Task: estimate the r²SCAN result for ordered W0.5Mo0.5O3(001) [P-1].
Answer: ionization energy 8.0 eV

Q: What does r²SCAN give for ordered Ge0.5Si0.5S2(100) [I-4]?
A: The ionization energy is 6.3 eV.

Task: estimate the r²SCAN result for Ge1 O3 Tl2(0001) [P63/mmc].
Answer: ionization energy 5.1 eV

Q: What does r²SCAN give for La2 Mg1 O6 Si1(10-14) [R-3]?
A: The ionization energy is 6.2 eV.

Q: What does r²SCAN give for orthorhombic yttrium fluoride(101) [Pnma]?
A: The ionization energy is 9.2 eV.

Q: What does r²SCAN give for zinc antimonite(110) [P42/mbc]?
A: The ionization energy is 6.3 eV.

Task: estimate the r²SCAN+rVV10 result for Ag1 Al2 Na1 O4(01-12) [P-3m1].
Answer: ionization energy 4.8 eV

Task: estimate the r²SCAN+rVV10 result for Cd1 S2(101) [Pnnm].
Answer: ionization energy 5.3 eV

Q: What does r²SCAN give for the (001) surface of BaY2O4 [Pnma]?
A: The ionization energy is 4.9 eV.

Task: estimate the r²SCAN+rVV10 result for calcium metaborate-I(001).
Answer: ionization energy 6.5 eV

Q: What does r²SCAN+rVV10 give for Gd1 I1 Se1(001) [Pmmn]?
A: The ionization energy is 6.7 eV.

Task: estimate the r²SCAN result for Bi1 Hf2 Lu1 Pt3 Sn2(001) [P-4m2].
Answer: ionization energy 3.6 eV